Simulation summary

sodium orthoniobate (C2/m, monoclinic) was studied in HSE, where its formation energy equals -2.28 eV per atom. Th4B2C5 (C2/m, monoclinic) was studied in r²SCAN, where its formation energy equals -0.52 eV per atom.